Calculated properties

We ran HISS on a Ge dangling bond bonded to two Si atoms and one Ge atom near the interface between SiO₂ and fully relaxed Si₀.₂₅Ge₀.₇₅(001) (0.9 Å into the Si0.25Ge0.75 from interface 1, total charge 0, reaction: Ge• + HF → Ge-F + H) (remark: one path at one site in one model; the released atom ends up bonded, not free; an end point may not be fully relaxed; the products have a lower arrangement; not checked against measurements) and found that its relative energy of the final state (zero: separated neutral dangling bond and HF gas molecule) is 0.34 eV. We ran LDA on Gd:HfO₂ in the antipolar Pbca phase, 6.25 cation% Gd, with compensating V_O on 1.56% of O sites (in-plane lattice fixed to the polar phase's (001) plane at 0% biaxial strain, most stable orientation of this phase, one Hf₃₀Gd₂O₆₃ special quasirandom structure) (remark: not checked against measurements) and found that its smallest of the three pseudocubic lattice parameters is 4.996 angstrom, its intermediate pseudocubic lattice constant is 5.022 angstrom and its largest of the three pseudocubic cell lengths is 5.199 angstrom. We ran r²SCAN on r²SCAN+rVV10 geometries on a Zr atom (bonded to 3 N, H and 5 C, and to O of the surface) of intact adsorbed ZrCp(NMe2)3 on clean (-111) face of ZrO₂ in the monoclinic phase (adsorption density 0.75 nm⁻²) and found that its Q_Bader of Zr (ground state) is 2.35 e, its Bader charge on Zr in the core-hole state, including the charge of the hole is 2.19 e and its adsorbate Bader electron gain in the core-hole state (overstates charge transfer) is 0.29. We ran r2SCAN on an O atom (of a hydroxyl; neighbours Zn at 2.03 Å (which has 4 O), In at 2.22 Å (6 O), In at 2.41 Å (5 O); H at 0.980 Å; 0.98 Å from the defect) at interstitial H (charge +1; as a hydroxyl; nearest metals In at 2.4 Å, Zn at 2.4 Å, In at 2.7 Å, Zn at 2.7 Å and In at 2.7 Å) in non-crystalline In-Zn oxide of metal composition In:Zn = 1:1 (remark: not checked against measurements; a learned potential made the glass; without the cell's charged background, about 0.2 eV higher per unit of positive charge; with the core hole its sign may differ) and found that its O 1s BE shift (initial state only) vs. mean O BE of the defect-free film is 0.91 eV and its ΔEB(O 1s, initial state) with respect to the same site in the defect-free cell is 1.55 eV. When the etch step ClF3(g) → ClF (near the surface, with no covalent bond to it) + F (held as an anion, near the surface but with no covalent bond to it) + F (on the site's own Si), with the surface's Si-Si parted (the first reaction of ClF3 near the Si-Si dimer bond of (*Si)2(*SiCl)SiCl) on Si(100)-(2×1):Cl with one Cl per dimer atom (1.18 nm² surface cell) is calculated with RPBE//r²SCAN+rVV10 (remark: r2SCAN+rVV10 missed its lab check on barriers; a spin crossing wasn't calculated; another bond may react more easily; the path was followed in a higher electronic state), the activation energy from the adsorbed state is 0.24 eV, the ΔE‡ measured from the separated reactants is 0.77 eV, the Ea (reverse) is 0.76 eV and the overall activation energy (maximum energy increase from any state to any subsequent state) is 0.77 eV. We ran PBE0-D3(BJ)/SMD//B3LYP-D4 on the aqueous cleavage of the Si-O bond of Si(OH)3-OPO(OH)2 (a cluster model of phosphosilicate glass) by two HF (3 more waters included explicitly, 1 mol dm⁻³ etchant with its components already associated, proceeds associatively) (remark: this method missed its lab check) and found that its activation free energy at 25 °C (largest rise from the reactants or any earlier minimum) is 34.9 kJ/mol and its log10 of the pseudo-first-order Eyring rate constant per bond in s⁻¹ at 25 °C and 1 mol/L preassociated etchant is 6.7. When a Hf atom (bonded to 4 I, and to 3 N of the surface) of intact adsorbed HfI4 on TiN(111) with NH adsorbed at 100% of the lattice positions that the next N atoms would occupy (adsorption density 1.08 nm⁻²) is calculated with RPBE ΔSCF on r²SCAN+rVV10 geometries (remark: not checked against measurements; an idealized termination; less sure for a transition metal in a compound), the XPS chemical shift of Hf 4f7/2 vs. Hf bonded to 4 I in HfI₄(g) (adsorbate-free surface work function added) is -4.24 eV. We ran HSE06 on r²SCAN geometries on a Ga atom (bonded to 4 O at 1.84 to 1.88 Å) (the lower in coupling of 2 such) in amorphous In-Ga-Zn oxide (In:Ga:Zn = 2:3:1) (defect-free, quenched sample 7) (remark: such values missed their lab check; a learned potential made the glass) and found that its C_Q (e²qQ/h) of ⁷¹Ga is -16.3 MHz. When an O atom (bonded to 3 Ga at 1.88 to 1.89 Å) in non-crystalline Ga-Zn oxide of metal composition Ga:Zn = 5:1 (quenched structure 5, no defects) is calculated with r2SCAN (remark: such values missed their lab check; a learned potential made the glass), the ¹⁷O NMR quadrupolar coupling parameter C_Q is 6.07 MHz and the asymmetry parameter η of the electric field gradient tensor is 0.23. We ran r²SCAN with half a core hole on an O atom (neighbours In at 2.12 Å (which has 5 O), In at 2.15 Å (6 O), In at 2.39 Å (6 O), In at 2.40 Å (6 O)) in non-crystalline In-Zn oxide of metal composition In:Zn = 2:1 (undefected host, quenched structure no. 2, broadening width 1 eV, energies corrected to reproduce the experimental peak in ZnO) (remark: not checked against measurements; a learned potential made the glass) and found that its absolute height of the 1st of 2 peaks in the oxygen K-edge absorption spectrum is 1.66 Mb and its O K-edge XANES peak height (absolute cross section, 2nd of 2 peaks) is 0.78 Mb. We ran HSE06 on r²SCAN geometries on an O atom (bonded to 1 In and 2 Ga; 2.91 Å from the defect) at an O vacancy (charge +2; the missing O was bonded to 3 In and 1 Ga; nearest metals In at 2.4 Å, In at 2.5 Å, Ga at 2.7 Å, In at 2.7 Å and Ga at 3.2 Å) in non-crystalline In-Ga oxide of metal composition In:Ga = 1:1 (remark: such values missed their lab check; a learned potential made the glass; the structure isn't a minimum in HSE06) and found that its ¹⁷O NMR quadrupolar coupling parameter C_Q is 6.60 MHz. We ran LDA on r²SCAN+rVV10 geometries on a shorted Al₀.₈₆B₀.₁₄N thin-film capacitor (wurtzite structure, (0001) orientation) with MoN(0001) electrodes terminated by molybdenum (t = 8 cation planes, ordered alloy with the scarcer cation in zigzag chains, MoN (NiAs structure) with in-plane lattice set to the film's, uniformly polarized) (remark: the same calculation in HSE06 missed its lab check; the electrode is strained by up to 6.4%; an interface reacted) and found that its n-type Schottky barrier with polarisation pointing away from the interface is 2.05 eV, its electron SBH at the interface on the head side of the polarization vector is 2.22 eV, its hole SBH at the interface on the tail side of the polarization vector is 2.47 eV and its p-type Schottky barrier with polarisation pointing towards the interface is 2.30 eV. We ran HISS on a Si dangling bond (backed by two Si and one Ge) with added NH2 near the interface of SiO2 on Si0.5Ge0.5(001) strained to Si (at a depth of 0.8 Å in the Si₀.₅Ge₀.₅ from interface 2) (remark: one site in one model; the site was built around H, so may be tight; a lower structure may be missing; its depth differs with its charge; not checked against measurements) and found that its passivation energy relative to molecular N₂ and H₂, EF at Si₀.₅Ge₀.₅ mid-gap, negative when exothermic is -2.17 eV and its passivation energy ΔE_pass with NH₃ as precursor and 1/2 H₂ as by-product (negative = exothermic), EF at midgap of Si₀.₅Ge₀.₅ is -0.94 eV. When an In atom (bonded to 5 O; 2.40 Å from the defect) at an O vacancy with one H 3.2 Å away (charge -1; as H on metal; the missing O was bonded to 4 In; the metals nearest to the vacant site are In at 1.8 Å, In at 1.8 Å, In at 2.4 Å, In at 3.8 Å and In at 3.8 Å) in non-crystalline In-Ga oxide of metal composition In:Ga = 3:1 is calculated with r2SCAN (remark: not checked against measurements; a learned potential made the glass; metals trap two of the electrons, and in HSE06 such forms are almost never as stable as charge +1; without the cell's charged background, about 0.2 eV higher per unit of positive charge; with the core hole its sign may differ), the In 1s BE shift (initial state only) vs. mean In BE of the defect-free film is -0.41 eV and the ΔEB(In 1s, initial state) with respect to the same site in the defect-free cell is -0.15 eV. When the gas-phase ligand exchange SiH3N(CH3)2 + Si(CH3)3(N(CH3)2) → SiH2(N(CH3)2)2 + SiH(CH3)3 is calculated with r²SCAN-D4//ωB97X-D3(BJ) (remark: not checked against measurements; part of the path wasn't followed, so the barrier may be higher), the H(TS) − H(separated reactants) at 298 K on the singlet (S = 0) surface is 97.7 kJ/mol. When the gas-phase protolysis TaH3Cp2 + HCOOH → TaH2(HCOO)Cp2 + H2 is calculated with ωB97X-D3(BJ), the change in entropy from reactants to products at 298 K and 1 bar is -52.8 J/(mol K) and the ΔZPE_rxn is -16.6 kJ/mol. When an O atom (bonded to 1 Al at 1.79 Å, 1 Ga at 1.90 Å and 1 Zn at 1.97 Å; 4.3 Å from the defect's centre; 1.8 Å into the amorphous InGaZnO4 from the interface) at an O vacancy with added 2 Cl (charge 0; 0.4 Å into the amorphous InGaZnO4 from the interface) in a stack of a-Al₂O₃-coated a-InGaZnO₄ is calculated with PBEsol ΔSCF on HSE06 geometries (remark: atoms' shifts narrowly missed their lab check; one small model of the interface; includes a wider rearrangement of the stack), the core-level shift (CLS) of O 1s from its mean binding energy inside the pristine (defect-free) amorphous InGaZnO₄ is 0.37 eV, the initial-state (IS) core-level shift ΔEIS of O 1s, with the mean binding energy inside the defect-free amorphous InGaZnO₄ taken as zero is -0.17 eV and the screening contribution to the O 1s binding-energy shift with respect to the average inside the a-InGaZnO₄ without the defect is 0.54 eV. When an O atom (bonded to 2 In, 1 Ga and 1 Zn; 3.35 Å from the defect) at an O vacancy holding two H (charge +2; as one H on metal and a hydroxyl; the missing O was bonded to 3 In and 1 Zn; nearest metals Zn at 1.9 Å, In at 2.1 Å, In at 2.2 Å, Ga at 3.7 Å and In at 3.8 Å) in amorphous In-Ga-Zn oxide (In:Ga:Zn = 2:1:2) is calculated with r2SCAN (remark: not checked against measurements; a learned potential made the glass; without the cell's charged background, about 0.2 eV higher per unit of positive charge; with the core hole its sign may differ), the O 1s BE shift (initial state only) vs. mean O BE of the defect-free film is -0.38 eV and the ΔEB(O 1s, initial state) with respect to the same site in the defect-free cell is -0.02 eV. We ran harmonic transition-state theory on optB88-vdW//rev-vdW-DF2 on the surface reaction AlH(CH₃)₂(a) → AlH(CH₃)(a) + CH₃(a) on Al-terminated RuAl(100) with Ru preadsorbed at 22.3 atoms nm⁻² (surface cell area 1.07 nm²) (remark: the same calculation in rev-vdW-DF2 missed its lab check on clean surfaces' barriers; a bond is so stretched that an adsorbate may be little more than its pieces; the program warned about an electronic state; an adsorbed state may be short-lived; it may split as it lands; the layer has a lower arrangement that the search missed; the layer is metastable; further bonds break past the saddle) and found that its log10(kf/s⁻¹) at 200 °C is 12.5, its log10(kf/s⁻¹) at 300 °C is 12.6 and its log10(kf/s⁻¹) at 400 °C is 12.7. We ran transition-state theory on rev-vdW-DF2 on r²SCAN+rVV10 geometries on one N2 molecule in amorphous GeO2 (remark: not checked against measurements; a learned potential made the glass; uncertain by an order of magnitude or more; a real film may be far more permeable; in some cells the top is approximate, as no saddle converged) and found that its log10 of the permeability coefficient in mol/(m·s·Pa) at infinite dilution and 25 °C, median over 5 simulation cells is -29.2, its log10 of the permeability coefficient in mol/(m·s·Pa) at infinite dilution and 200 °C, median over 5 simulation cells is -24.0 and its log10 of the permeability coefficient in mol/(m·s·Pa) at infinite dilution and 400 °C, median over 5 simulation cells is -21.3. When an O atom (bonded to 3 In and 1 Zn; 3.37 Å from the defect) at an O vacancy with one H 4.2 Å away (charge -1; as H on metal; the missing O was bonded to 2 In and 1 Zn; the metals nearest to the vacant site are In at 1.6 Å, In at 1.8 Å, Zn at 2.2 Å, Zn at 2.6 Å and In at 3.4 Å) in low-density a-InGaZnO₄ (ρ = 5.24 g/cm³) is calculated with r2SCAN (remark: such values missed their lab check; a learned potential made the glass; metals trap two of the electrons, and in HSE06 such forms are almost never as stable as charge +1; the sign means little, as η is near 1), the ¹⁷O NMR quadrupolar coupling parameter C_Q is -3.48 MHz and the asymmetry parameter η of the electric field gradient tensor is 0.96. When the band of the C-H stretch of CH2 bonded to two C (the lower in wavenumber of 2 such; one mode per cell) at the reacting site after the step Ru(chd)(CO)3 → Ru(chd)(CO)2* + CO (chd = 1,3-cyclohexadiene) on β-Si3N4(0001) with 6.0 NH2 and 6.0 NH per nm² (1.5 nm² cell) is calculated with r²SCAN+rVV10 (remark: the product may have lower forms), the average length of the stretching bonds is 1.101 angstrom and the bond-projected interatomic force constant in Cartesian coordinates is 27.5 eV/Å². When gaseous Pt(MeCp)Me2(NH2) (name: amidodimethyl(methylcyclopentadienyl)platinum) is calculated with binary-encounter-Bethe (BEB) theory on Hartree-Fock orbitals with an ωB97M-V threshold (remark: not checked against measurements), the total electron impact ionisation cross-section at 50 eV is 26.1 Å², the total electron impact ionisation cross-section at 70 eV is 27.7 Å², the total electron impact ionisation cross-section at 100 eV is 27.1 Å², the total electron impact ionisation cross-section at 200 eV is 21.7 Å², the total electron impact ionisation cross-section at 500 eV is 12.8 Å² and the total electron impact ionisation cross-section at 1000 eV is 7.78 Å². We ran ωB97M-V//ωB97X-D3(BJ) on the protolytic elimination of HI from TiI₄ + PH₃ to form Ti(PH₂)I₃ in the gas phase (remark: this method missed its lab check on activation energies) and found that its H(TS) − H(separated reactants) at 298 K on the singlet (S = 0) surface is 145.7 kJ/mol. When Mo impurity in ZrC (zirconium carbide) in Fm-3m (element-rich limits at μi = μi(pure element) or where a vacancy formation energy reaches zero, other compounds neglected) is calculated with PBEsol on r²SCAN geometries (remark: the same calculation in r2SCAN missed its lab check; this route is in doubt), the activation energy for Zr-vacancy-mediated diffusion at equilibrium under Zr-rich conditions, referenced to the most stable site is 12.41 eV and the activation energy for Zr-vacancy-mediated diffusion at equilibrium under C-rich conditions, referenced to the most stable site is 11.44 eV. When an ordered monolayer of the alcohol C12H26O (R-OH → RO* + ½ H2, R = dodecyl) on adsorbate-free Ir(111) surface (molecular coverage 4.49 nm⁻², 2 per periodic cell) is calculated with rev-vdW-DF2 (remark: not checked against measurements; a thicker slab probably binds a little more strongly), the SAM formation energy per molecule vs the unfunctionalized surface and gas-phase precursor (negative if exothermic) is -0.96 eV and the ΔE_rxn per unit area (vs uncoated surface + gas, negative if exothermic) is -4.3 eV/nm². We ran HSE06 on a Sc dopant on a Mg site neighboring a B dopant on a Mg site in MgO (magnesium oxide) in Fm-3m (charge +1, spin 1/2, about Cs symmetry, nucleus: O with 1 B at 1.54 Å and 5 Mg at 2.10 to 2.38 Å, 1.54 Å from the atom with the most spin) and found that its smallest-magnitude principal value of the ¹⁷O hyperfine tensor is -59.3 MHz, its oxygen-17 hyperfine interaction tensor eigenvalue with the middle absolute value is -59.7 MHz, its ¹⁷O A-tensor eigenvalue of largest magnitude is -79.2 MHz and its core contribution to the ¹⁷O Fermi contact term is 3.26 MHz. We ran r²SCAN+rVV10 with HSE06 band edges on Mn on In's site in zinc-blende InSb in F-43m (in the growth that favours it most, with chemical potentials relative to the elements of -0.21 eV for Mn and -0.02 eV for In) (remark: an unsure finite-size correction; not checked against measurements) and found that its defect formation energy of the -1 charge state for EF at the valence band edge is 1.06 eV and its formation energy ΔEf with the Fermi level at the center of the bandgap is 0.88 eV. We ran r2SCAN on an O atom (bonded to 1 In, 2 Ga and 1 Zn at 1.88 to 2.30 Å) in amorphous In-Ga-Zn oxide (In:Ga:Zn = 1:2:1) (defect-free, quenched sample 6) (remark: such values missed their lab check; a learned potential made the glass) and found that its ¹⁷O NMR quadrupolar coupling parameter C_Q is -3.17 MHz and its asymmetry parameter η of the electric field gradient tensor is 0.29. When a C atom (bonded to 2 O and C, and to O of the surface) of intact adsorbed acetic acid on bare alpha-Al₂O₃ (1-102) (adsorption density 0.82 nm⁻²) is calculated with PBEsol ΔSCF on r²SCAN+rVV10 geometries (remark: at best metastable, as a reacted form is lower), the C 1s core-level binding energy (CLBE, from the surface's pre-adsorption vacuum level, aligned to one measured peak) is 294.80 eV. We ran ωB97M(2) with measured sublimation enthalpies and rev-vdW-DF2's formation energy of the solid on the net deposition reaction 8Ti(CH₃)Cl₃(g) + 2SiH₄(g) = TiSi₂(s) + 3TiCl₄(g) + 4TiCl₃(g) + 8CH₄(g) (remark: the same calculation in ωB97M-V missed its lab check) and found that its reaction enthalpy at 298 K is -4.82 eV. We ran PBE0-D3(BJ)/SMD//B3LYP-D4 on the aqueous cleavage of the Si-Br bond of Si(SiH3)3-Br (a cluster model of silicon after a halogen's etch) by acid hydrolysis with H3O⁺ (2 further explicit waters, etchant at 1 mol/L, associative path) (remark: this method missed its lab check; no saddle was found, so a constrained structure stands in for it; probably too high, as the hydronium must stay beside the bond) and found that its free energy of the second transition state (Si–Br bond breaking) relative to the isolated reactants at 25 °C is 81.9 kJ/mol.